DFT results

## bare CoSi2(111) slab whose topmost trilayer is Si–Co–Si, P atom (bonded to 3 Cl, and to Co of the surface) of intact adsorbed PCl3, θ = 0.91 nm⁻²
r2SCAN+rVV10 results
remark: at best metastable, as a reacted form is lower
smallest bonded P–Cl distance: 2.05 Å
maximum P–Cl bond length: 2.06 Å
phosphorus–cobalt bond distance to the surface: 2.09 Å
height z (z = 0 at the top heavy atom of the adsorbate-free surface): 1.9 Å